Simulation summary

## Hf2S4SeTa2Te3, 2D form
DFT (PBE) results
remark: doubtful
work function: 4.73 eV

## SiC (Cm)
r2SCAN meta-GGA results
lattice constant a: 11.38 Å
lattice constant b: 3.093 Å
lattice constant c: 5.071 Å

## δ-MoN (P63mc), Ti substituting for Mo (site 1 of 2), 1 in 16
DFT-LDA results
lattice constant a: 5.646 Å
lattice constant c: 5.579 Å
mean distance from the doped site to its 6 nearest neighbours: 2.129 Å
change in volume per atom: -0.450 %

## AlGa2In3S3Se3, Te_Se center in a sheet, 1 of 9 replaced
DFT (PBEsol) results
remark: doubtful
ionization potential: 5.43 eV

## AlGa2Sb3 (No. 1), Ge_Ga center (site 2 of 4), 1 of 8 replaced
AM05 results
remark: doubtful: it includes the strain energy of another functional's geometry
substitution energy: 0.87 eV

## CuSn4 (No. 68), (010) facet, 18.1-Å-thick slab
PBE+D3(BJ) results
remark: doubtful: it includes the strain energy of another functional's geometry
surface energy: 0.62 J/m2

## SSe3SnZr (No. 8), 2D form, 1-layer-thick film
HSE06@PBE results
calculated band gap: 1.60 eV

## BN (No. 187), 2D form, 1-layer-thick film
DFT-LDA results
hole mass (harmonic mean over directions): 0.615 m_e